Simulation summary

Formula & Symmetry & Case & Method & Result \\
\hline
CsFe2Pb9 & P6/mmm & - & PBE & highest spin moment of any atom 2.470 μB \\
RuCo2NiSi8 & R3m & -3% uniaxial strain along [0001] & PBE & average DOS within approximately ±0.4 eV of the Fermi level 0.342 states/eV per atom; total energy per atom referenced to zero strain 8.447 meV atom⁻¹; uniaxial tensile stress (negative in compression) -6.162 GPa \\